Compound; Symmetry; Case; Functional; Remark; Result
Ta2TiNb12; I4/m; -; PBEsol; -; N(E) within ~0.4 eV of E_F 1.407 states/eV per atom
Pd6AlSb; No. 65; -; r2SCAN; -; "N(E) within ~0.4 eV of E_F 0.435 states/eV per atom; ΔE relative to the P4/mmm configuration 8.045 meV atom⁻¹"
YFe2C2; No. 139; -; PBEsol; -; "N(E) within ~0.2 eV of E_F 0.517 states/eV per atom; Hill-averaged shear modulus G_H 103.0 GPa; Hill-averaged Young's modulus 259.0 GPa; C11 357.7 GPa; C12 90.87 GPa; C13 118.2 GPa"
Ba2AuP; No. 160; -; r2SCAN+D4; doubtful; hole conductivity effective mass (directional harmonic mean) 4.295 m₀
Au4MnSe4; No. 121; -; HSE06; -; "N(E) within ~0.2 eV of E_F 0.392 states/eV per atom; spin polarization near the Fermi level 28.55 %; max. atomic spin moment m_s 4.466 μB"
Hg3ZnS2Te2; No. 156; -2.4% equibiaxial strain in (0001); SevenNet-l3i5+D3(BJ) (machine-learned potential); -; "ΔE vs. the undeformed cell 6.912 meV atom⁻¹; mean biaxial stress (tension positive) -1.615 GPa"
C20H20S2; No. 2; -; rVV10; doubtful; hole conductivity effective mass (directional harmonic mean) 3.051 m₀
Ir6LiAl5; No. 65; -; PET-MAD-S 1.6 (machine-learned potential); without LO-TO splitting; ω_max(Γ) 487 1/cm
carbon dioxide; No. 136; at a pressure of 6 GPa; HSE06+D3; doubtful: two programs disagree under rVV10; "calculated minimum vertical band gap 9.263 eV; hole conductivity effective mass (directional harmonic mean) 1.973 m₀"
marcasite iron disulfide; -; uniaxial strain ε = -1.2% along [010]; PBEsol; -; "hole conductivity effective mass (directional harmonic mean) 0.751 m₀; ΔE vs. the undeformed cell 2.629 meV atom⁻¹; σ (uniaxial, tension positive) -5.463 GPa"
Cr4CoRh; F-43m; -; SevenNet-l3i5 (machine-learned potential); -; E_f 0.0 eV/atom
VCu7; No. 225; -; r2SCAN; -; "ρ 8.565 g/cm³; average nearest-neighbor distance 2.571 angstrom; length of lattice vector a 7.271 angstrom; mean distance between the vanadium site and the 12 closest atoms 2.571 angstrom"
Lu6TeO12; No. 148; -; SOGGA11; -; conduction-band effective mass 0.71 m₀
MgLi2TiS4; No. 121; -; PBEsol; -; "lowest zone-center optical phonon frequency (negative if imaginary) 102.9 1/cm; mean high-frequency relative permittivity 4.824; directionally averaged long-wavelength refractive index 2.196; birefringence (n_e − n_o) -0.069"
Ta2TiSi2C5; No. 156; ordered P3m1 structure with 10% unlike-atom pairs; HSE06; -; N(E) within ~0.4 eV of E_F 0.186 states/eV per atom
YScIn2N4; No. 160; -; PBEsol; -; E_f -0.9 eV/atom